First-principles data

crystal & case & functional & remark & result \\
\hline
the aqueous cleavage of the Si-N bond of Si(OPO(OH)2)(OH)2-NHSiH3 (a cluster model of nitride in phosphoric acid) by water (helped by NH3) & 3 further explicit waters, etchant at 1 mol/L, an alternative to the lowest path found, associative path & ωB97M-V/C-PCM//B3LYP-D4 & this method missed its lab check; ωB97M-V's Si-N barriers are far below those from measured etch rates & Gibbs free energy of activation ΔG‡ at 25 °C for the greatest climb from the reactants or any previously reached minimum 62.4 kJ/mol \\
gaseous NiH(dmap) & name: (1-dimethylamino-2-propoxo)hydridonickel & binary-encounter-Bethe (BEB) theory on G0W0 levels//ωB97X-D3(BJ) & not checked against measurements & total cross section for ionization by electron impact at 70 eV 21.2 Å²; total cross section for ionization by electron impact at 100 eV 21.4 Å²; total cross section for ionization by electron impact at 200 eV 18.1 Å²; total cross section for ionization by electron impact at 500 eV 11.3 Å²; total cross section for ionization by electron impact at 1000 eV 7.04 Å² \\